DFT results

1. uncovered (111) face of silver, surface Ag atom (bonded to 9 Ag, and to C of the adsorbate; 0.1 Å above the adsorbate-free surface's top heavy atom) beside the adsorbed product of the step ZnEt2 → ZnEt* + Et*, coverage 0.87 × 10¹⁴ cm⁻²: RPBE ΔSCF on r2SCAN+rVV10 geometries (remark: its lab check passed, but had no case like this; the product may have lower forms) EB(Ag 3d5/2) (EF = 0, calibrated to one experimental line) 368.14 eV, ΔEB(Ag 3d5/2) relative to the substrate line -0.18 eV